DFT results

Crystal & Space group & System & Theory & Remark & Result \\
\hline
TeSe$_2$ & - & substitutional Cl impurity at the Se site (Cl$_\text{Se}$) in a sheet, 1 in 24 & DFT (PBEsol) & doubtful: the result may have an error that comes from the set-up or the analysis & mean distance from the doped site to its 2 nearest neighbours 2.757 Å \\
Cr$_2$Ba$_3$S$_6$ & R$\bar{3}$c, #167 & substitutional N impurity at the S site (N$_\text{S}$), 1 in 24 & r2SCAN meta-GGA & not the ground state; doubtful: a label or description may not fit the structure that was computed & mean distance from the doped site to its 2 nearest neighbours 2.191 Å \\
vanadyl molybdate (VMoO$_5$) & P4/n, #85 & substitutional Br impurity at the O site (Br$_\text{O}$) (2-fold site), 1 in 20 & DFT (PBEsol) & - & mean distance from the doped site to its 2 nearest neighbours 2.539 Å; change in volume per atom 9.816 % \\
H$_6$NC$_2$OCl & P2$_1$/m, #11 & substitutional Si impurity at the N site (Si$_\text{N}$), 1 in 4 & r2SCAN+D3(BJ) & - & mean distance from the doped site to its 2 nearest neighbours 1.468 Å; change in volume per atom 12.85 % \\
ZrHg$_3$Se$_2$Br$_6$ & P2$_1$/c, #14 & substitutional Al impurity at the Hg site (Al$_\text{Hg}$) (site 1 of 2), 8.33% Al & r2SCAN meta-GGA & doubtful: the cells may differ in a second way, such as a distortion that only some of them made, so their differences needn't come from the stated change & mean distance from the doped site to its 2 nearest neighbours 2.362 Å \\
Li2B4O7 & I41cd & F substituting for O (site 3 of 4), 1 in 28 & HSE06 hybrid DFT & doubtful: a label or description may not fit the structure that was computed & mean distance from the doped site to its 2 nearest neighbours 1.673 Å \\
Ag$_3$PdSc$_3$O$_8$ & C2/m, #12 & substitutional Cd impurity at the Ag site (Cd$_\text{Ag}$) (site 2 of 2), 1 in 6 & r2SCAN meta-GGA & doubtful: the cells may differ in a second way, such as a distortion that only some of them made, so their differences needn't come from the stated change & mean distance from the doped site to its 2 nearest neighbours 2.342 Å; change in volume per atom -4.682 % \\
delafossite copper indium oxide & R$\bar{3}$m, #166 & substitutional Zr impurity at the Cu site (Zr$_\text{Cu}$), 1 in 13 & r2SCAN meta-GGA & - & mean distance from the doped site to its 2 nearest neighbours 2.057 Å; change in volume per atom 1.362 % \\